Computed values

PET-OMat-S (machine-learned potential) gives Ir8Ag5Rh (space group Amm2) a volume of 15.6 Å³/atom. PBEsol gives AgAu3Sn4Sb4 (space group P-43m) a volume of 25.4 Å³/atom.